DFT results

Ca2BiSbSe4F2 [Imma, orthorhombic] | mBEEF (remark: doubtful: it includes the strain energy of another functional's geometry) | ΔE_mix vs. P4/nmm CaBiSe2F and P4/nmm CaSbSe2F: 3.253 meV/atom
Ca4Bi3SbSe8F4 [I4mm, tetragonal] | optB88-vdW (remark: doubtful: it includes the strain energy of another functional's geometry) | ΔE_mix vs. P4/nmm CaBiSe2F and P4/nmm CaSbSe2F: 0.634 meV/atom